| formula | space group | system | functional | remark | result |
|---|---|---|---|---|---|
| TaNb2Mn3 | P4/mmm | neutral Nb-on-Ta antisite, 24-atom cell, from the pure elements | DFT (PBEsol) | - | formation energy 0.25 eV |
| monoclinic Ru-Bi-Pb compound Ru4Bi7Pb | No. 8 | - | HSE06 hybrid DFT | - | volume 23.6 Å³/atom |
| (110)-oriented cubic Mo-Mn-Al compound MoMn2Al surface | No. 225 | 4.1 Å film | DFT (PBEsol) | doubtful | work function 4.83 eV |
| triclinic MgSb2P2O10 | No. 1 | C on the P site (site 1 of 2), 1 in 6 | HLE17 | - | calculated widest gap near the Fermi level 1.576 eV; calculated gap between filled and empty levels 0.443 eV |